r2SCAN meta-GGA gives BiLuNi in F-43m, #216 (in the unit cell of LuNiSb) a net magnetization of 0.0 μ_B/atom.
PBEsol0 gives diamond-cubic germanium in Fd-3m, #227 (P = 1.5 GPa) a calculated band gap Eg of 1.5 eV.
DFT-LDA predicts that B1 zinc telluride has a bulk modulus B of 69 GPa. Measurements on ZnTe (F-43m) find a bulk modulus of 50.9 GPa.
DFT (PBEsol) predicts that a sheet of MnFeTe2 has a work function of 4.4 eV.
LDA (VWN) predicts that Lu2FeAl3 in R-3m has a density of states N(E) averaged over approximately EF ± 0.2 eV of 0.843 states/eV per atom, a spin polarization near the Fermi level of -22.91 % and a maximum local spin moment of 1.814 μB.
DFT (PBEsol) predicts that IrO5W in Amm2, #38 (+2% [010] uniaxial strain) has a calculated band gap Eg of 0.0 eV.
DFT (PBE) predicts that CaGa2P2 in P6_3/mmc, #194 (+2.4% equibiaxial strain in (0001), other strain components zero) (remark: without LO-TO splitting) has a highest Γ-point phonon frequency of 298 cm⁻¹.
AM05 gives omega-phase titanium (P = 2 GPa) a calculated band gap Eg of 0.0 eV. Experiment gives Ti (P63/mmc) at ambient pressure a band gap of 0 eV (a metal, no gap).
rev-vdW-DF2 predicts that ReMoS4 in P-6m2 has a ΔEf of -0.8 eV per atom.
vdW-DF-cx gives ordered WTaS2.5Se1.5 in P3m1, #156 a density of states N(E) averaged over approximately EF ± 0.4 eV of 0.341 states/eV per atom.
vdW-DF2 predicts that fluorite-type cobalt disilicide (biaxial ε∥ = +1.6%, (001) plane) has a wavenumber of the lowest-lying optical phonon at the Brillouin zone centre (negative if imaginary) of 268.0 cm⁻¹.
HSE06@PBE gives trisilicon tetranitride in Fd-3m, #227 (in the unit cell of Ge3N4) a calculated band gap Eg of 3.8 eV. As measured, unstrained Si3N4 (amorphous) has a band gap of 5.0 eV (stoichiometric).
SevenNet-l3i5 (machine-learned potential) predicts that C2NbTi in R-3m, #166 has a wavenumber of the lowest-lying optical phonon at the Brillouin zone centre (negative if imaginary) of 162.9 cm⁻¹.
DFT (PBE) predicts that Br4CuNa3 in P-43m, #215 has a bulk modulus B of 18 GPa.
optB88-vdW predicts that B1 hafnium(III) nitride has a density of states N(E) averaged over approximately EF ± 0.2 eV of 0.314 states/eV per atom, a mean Fermi velocity ⟨vF⟩ of 10.61 10⁵ m/s, a G_Hill of 156.6 GPa, a VRH Young's modulus of 395.4 GPa, an elastic stiffness constant C11 of 606.1 GPa and an elastic stiffness constant C12 of 112.9 GPa. In the lab, it shows a shear modulus of 202 GPa (cubic), a Young's modulus of 420 GPa (ceramic, 298 K, stoichiometric, porosity unknown), a C11 of 679 GPa (rock salt) and a C12 of 119 GPa (rock salt).
DFT (PBEsol) gives Mg2O7Zn5 in R3m, #160 a ΔEf of -1.8 eV per atom.